{"formula": "SiF3I on the Si-terminated (10-12) surface of TaSi2", "xc": "rev-vdW-DF2", "remark": "this method missed its lab check on binding energies", "harmonic free energy of adsorption at 10 Pa (200 °C) [eV]": 0.88, "harmonic free energy of adsorption at 10 Pa (300 °C) [eV]": 1.12, "harmonic free energy of adsorption at 10 Pa (400 °C) [eV]": 1.36}
{"formula": "adsorbed I atom on Cu(111)", "xc": "RPBE//rev-vdW-DF2", "remark": "the same calculation in rev-vdW-DF2 missed its lab check on binding energies", "harmonic free energy of adsorption at 10 Pa (200 °C) [eV]": -1.25, "harmonic free energy of adsorption at 10 Pa (300 °C) [eV]": -1.05, "harmonic free energy of adsorption at 10 Pa (400 °C) [eV]": -0.84}
{"formula": "adsorbed SiCl3OCH(CH3)2 on the Si termination of C49-TiSi2(021) (indexed with a < c < b)", "xc": "optB88-vdW//rev-vdW-DF2", "remark": "the same calculation in rev-vdW-DF2 missed its lab check on binding energies", "harmonic free energy of adsorption at 10 Pa (200 °C) [eV]": 0.61, "harmonic free energy of adsorption at 10 Pa (300 °C) [eV]": 0.87, "harmonic free energy of adsorption at 10 Pa (400 °C) [eV]": 1.12}
{"formula": "CH3C(CH3)NH on the Al-terminated (110) surface of Al3Ta", "xc": "rev-vdW-DF2", "remark": "this method missed its lab check on binding energies", "harmonic free energy of adsorption at 10 Pa (200 °C) [eV]": 0.01, "harmonic free energy of adsorption at 10 Pa (300 °C) [eV]": 0.26, "harmonic free energy of adsorption at 10 Pa (400 °C) [eV]": 0.50}
{"formula": "C6H6 adsorbed on Ir(111)", "xc": "r2SCAN+rVV10//rev-vdW-DF2", "remark": "the same calculation in rev-vdW-DF2 missed its lab check on binding energies", "harmonic free energy of adsorption at 10 Pa (200 °C) [eV]": -1.38, "harmonic free energy of adsorption at 10 Pa (300 °C) [eV]": -1.10, "harmonic free energy of adsorption at 10 Pa (400 °C) [eV]": -0.82}
{"formula": "EtCpH* on Mo(110)", "case": "EtCpH: 1-ethylcyclopentadiene", "xc": "optB88-vdW//rev-vdW-DF2", "remark": "the same calculation in rev-vdW-DF2 missed its lab check on binding energies", "harmonic free energy of adsorption at 10 Pa (200 °C) [eV]": -1.08, "harmonic free energy of adsorption at 10 Pa (300 °C) [eV]": -0.78, "harmonic free energy of adsorption at 10 Pa (400 °C) [eV]": -0.48}
{"formula": "C2H6 on Ni-terminated delta-Ni2Si(100) (axes b < a < c)", "xc": "rev-vdW-DF2", "remark": "this method missed its lab check on binding energies", "harmonic free energy of adsorption at 10 Pa (200 °C) [eV]": 0.65, "harmonic free energy of adsorption at 10 Pa (300 °C) [eV]": 0.85, "harmonic free energy of adsorption at 10 Pa (400 °C) [eV]": 1.06}
{"formula": "Al(C2H5)Br2 adsorbed on Al-terminated Al3Ti(110)", "xc": "optB88-vdW//rev-vdW-DF2", "remark": "the same calculation in rev-vdW-DF2 missed its lab check on binding energies; some starts fell apart, so it may be short-lived", "harmonic free energy of adsorption at 10 Pa (200 °C) [eV]": -0.54, "harmonic free energy of adsorption at 10 Pa (300 °C) [eV]": -0.27, "harmonic free energy of adsorption at 10 Pa (400 °C) [eV]": 0.01}
{"formula": "Ni(CO)4 on the Si-terminated (111) surface of NiSi2", "xc": "optB88-vdW//rev-vdW-DF2", "remark": "the same calculation in rev-vdW-DF2 missed its lab check on binding energies", "harmonic free energy of adsorption at 10 Pa (200 °C) [eV]": 0.71, "harmonic free energy of adsorption at 10 Pa (300 °C) [eV]": 0.95, "harmonic free energy of adsorption at 10 Pa (400 °C) [eV]": 1.18}
{"formula": "AlHF2 adsorbed on Al/Rh-terminated RhAl(110)", "xc": "optB88-vdW//rev-vdW-DF2", "remark": "the same calculation in rev-vdW-DF2 missed its lab check on binding energies", "harmonic free energy of adsorption at 10 Pa (200 °C) [eV]": -1.28, "harmonic free energy of adsorption at 10 Pa (300 °C) [eV]": -1.03, "harmonic free energy of adsorption at 10 Pa (400 °C) [eV]": -0.77}
{"formula": "adsorbed NO on the Mo–Si-terminated t-MoSi2(110) surface (t = tetragonal)", "xc": "rev-vdW-DF2", "remark": "this method missed its lab check on binding energies; some starts fell apart, so it may be short-lived", "harmonic free energy of adsorption at 10 Pa (200 °C) [eV]": -1.91, "harmonic free energy of adsorption at 10 Pa (300 °C) [eV]": -1.64, "harmonic free energy of adsorption at 10 Pa (400 °C) [eV]": -1.38}
{"formula": "Ti(CH3)Cl3 adsorbed on Al-terminated γ-TiAl(110)", "xc": "r2SCAN+rVV10//rev-vdW-DF2", "remark": "the same calculation in rev-vdW-DF2 missed its lab check on binding energies; the slab's lower magnetic state isn't used", "harmonic free energy of adsorption at 10 Pa (200 °C) [eV]": -1.03, "harmonic free energy of adsorption at 10 Pa (300 °C) [eV]": -0.74, "harmonic free energy of adsorption at 10 Pa (400 °C) [eV]": -0.45}